1. SiBr4 (space group P21/c): r²SCAN+rVV10 shifted to the HSE06 gap n(0) 1.80, electronic part of the relative permittivity (εel) 3.24, RI at 589 nm 1.83, double refraction at long wavelengths 0.005, optical birefringence at 589 nm 0.006, Vd 35
2. Ca5MnCl12 (space group C2/m): r²SCAN+U+rVV10 shifted to the HSE06 gap n(0) 1.69, electronic part of the relative permittivity (εel) 2.86, RI at 589 nm 1.71, double refraction at long wavelengths 0.041, optical birefringence at 589 nm 0.043, Vd 46
3. LiCrMo2O8 (space group P-1): r²SCAN+U shifted to the HSE06 gap n(0) 2.06, electronic part of the relative permittivity (εel) 4.26, RI at 589 nm 2.12, double refraction at long wavelengths 0.052, optical birefringence at 589 nm 0.055, Vd 24
4. Li14Mn2S9 (space group P-3): r²SCAN shifted to the HSE06 gap n(0) 1.95, electronic part of the relative permittivity (εel) 3.81, RI at 589 nm 2.01, double refraction at long wavelengths 0.006, optical birefringence at 589 nm 0.007, Vd 25
5. Rb3ErTm2Te6 (space group C2/m): r²SCAN+rVV10 shifted to the HSE06 gap n(0) 2.46, electronic part of the relative permittivity (εel) 6.05, RI at 589 nm 2.72, double refraction at long wavelengths 0.141, optical birefringence at 589 nm 0.243, absorption threshold for vertical transitions at α = 1 μm⁻¹ 3.02 eV
6. RaFe2Se3 (space group Pm): r²SCAN+rVV10 shifted to the HSE06 gap n(0) 2.71, electronic part of the relative permittivity (εel) 7.35, RI at 589 nm 3.65, double refraction at long wavelengths 0.316, optical birefringence at 589 nm 1.123, absorption threshold for vertical transitions at α = 1 μm⁻¹ 2.09 eV
7. ZnHfN2 (space group P3m1): r²SCAN shifted to the HSE06 gap n(0) 2.61, electronic part of the relative permittivity (εel) 6.80, RI at 589 nm 2.73, double refraction at long wavelengths 0.159, optical birefringence at 589 nm 0.187, Vd 17
8. C14H8Cl4N2OS (space group P-1): r²SCAN+rVV10 shifted to the HSE06 gap n(0) 1.85, electronic part of the relative permittivity (εel) 3.42, RI at 589 nm 1.91, double refraction at long wavelengths 0.289, optical birefringence at 589 nm 0.317, Vd 20
9. Ni2As2O7 (space group P1): r²SCAN+U shifted to the HSE06 gap n(0) 1.87, electronic part of the relative permittivity (εel) 3.49, RI at 589 nm 1.90, double refraction at long wavelengths 0.031, optical birefringence at 589 nm 0.032, Vd 38
10. C6H20CoN2O12 (space group P-1): r²SCAN+U+rVV10 shifted to the HSE06 gap n(0) 1.59, electronic part of the relative permittivity (εel) 2.54, RI at 589 nm 1.61, double refraction at long wavelengths 0.169, optical birefringence at 589 nm 0.179, Vd 54
11. RaTa2O6 (space group Pbam): r²SCAN shifted to the HSE06 gap n(0) 2.07, electronic part of the relative permittivity (εel) 4.29, RI at 589 nm 2.12, double refraction at long wavelengths 0.102, optical birefringence at 589 nm 0.121, Vd 32
12. Rb3AlS3 (space group C2/m): r²SCAN+rVV10 shifted to the HSE06 gap n(0) 1.85, electronic part of the relative permittivity (εel) 3.41, RI at 589 nm 1.90, double refraction at long wavelengths 0.036, optical birefringence at 589 nm 0.042, Vd 23